First-principles data

Formula & Space group & Case & Method & Remark & Surface energy γ [J/m^2] & expt. \\
\hline
CsAu$_2$F$_7$ & C2/c, no. 15 & (001) surface, 9.4 Å film & HSE06 & - & 0.07 & - \\
BaPtSi$_3$ & I4mm, no. 107 & (100) surface, 4.4 Å film & GAM & doubtful: it includes the strain energy of another functional's geometry & 0.70 & - \\
Ni & Fm$\bar{3}$m, no. 225 & (110) surface, 3.7 Å film & MACE-MPA-0 (machine-learned potential) & - & 2.40 & Ni (Fm-3m): mean surface energy 1.9 J/m² (solid-vapour, near melting point) \\
Sc$_4$AgZn$_5$ & P4/mmm, no. 123 & (110) surface, 4.6 Å film & HSE06 & doubtful: it includes the strain energy of another functional's geometry & 1.27 & - \\
NiAgF2 & R-3m & (11-20) surface, 7.3 Å film & r2SCAN & - & 0.73 & - \\
LaAgCu & C2/m, no. 12 & (110) surface, 7.7 Å film & PET-OMAD-S (machine-learned potential) & - & 1.19 & - \\
Ca$_5$Mg & P4/mmm, no. 123 & (110) surface, 5.6 Å film & HSE06 & doubtful: it includes the strain energy of another functional's geometry & 0.48 & - \\
Fe3Co3Pt2Ni2 & P4mm & (110) surface, 5.9 Å film & SevenNet-l3i5 (machine-learned potential) & - & 2.69 & - \\
CrRh$_2$ & Cmcm, no. 63 & (010) surface, 13.7 Å film & LDA & doubtful: it includes the strain energy of another functional's geometry & 3.45 & - \\
In$_3$Te$_2$ & R$\bar{3}$m, no. 166 & (11$\bar{2}$0) surface, 4.3 Å film & HISS & doubtful: it includes the strain energy of another functional's geometry & 0.24 & - \\
CaCo$_2$BP & I4mm, no. 107 & (100) surface, 3.6 Å film & HSE06 & doubtful: it includes the strain energy of another functional's geometry & 2.08 & - \\
Pb$_2$CdSeTe$_2$ & Imm2, no. 44 & (010) surface, 9.3 Å film & r2SCAN & - & 0.23 & - \\
Au$_3$GaSn & P2$_1$/m, no. 11 & (100) surface, 10.9 Å film & HSE06 & doubtful: it includes the strain energy of another functional's geometry & 0.50 & - \\
VPt$_3$ & P2$_1$/m, no. 11 & (100) surface, 9.4 Å film & MEAM (force field) & - & 2.25 & - \\
C40 CrSi$_2$ & - & (0001) surface, 6.3 Å film & LDA & doubtful: it includes the strain energy of another functional's geometry & 2.25 & - \\
Rb$_2$AuCl & R$\bar{3}$m, no. 166 & (10$\bar{1}$0) surface, 8.1 Å film & PET-MAD-S 1.6 (machine-learned potential) & - & 0.27 & - \\